crystal  symmetry  case  theory  (V − V0)/V0 [%]
BaMn2Bi2  I4/mmm  at 0.5 GPa  r²SCAN  -1.302
ordered Cs0.5Rb1.5KAs  P3m1, trigonal  1 GPa  r²SCAN  -6.406
Al2Mg2S3Te2  P-3m1, trigonal  3 GPa  HSE06+D3  -6.994
beryllium oxide  P63/m, hexagonal  4.5 GPa  r²SCAN  -2.397
SiO2  R32  at 5 GPa  HSE06  -7.948
AlNbTiW  P4mm, tetragonal  7.5 GPa  r²SCAN  -4.049
MgLa2GeO6  R-3  at 10 GPa  HSE06  -5.192
Al2AsGaP2  P3m1, trigonal  1.5 GPa  r²SCAN  -1.710
Hf2RhCu3  P4mm  at 16 GPa  r²SCAN  -8.019
Br2PSbSr4  I-4m2, tetragonal  1 GPa  r²SCAN  -3.344
Al4CoPt3  R3, rhombohedral  3 GPa  r²SCAN  -1.476
Hg2Se3Zn  P3m1, trigonal  4 GPa  PBEsol  -6.176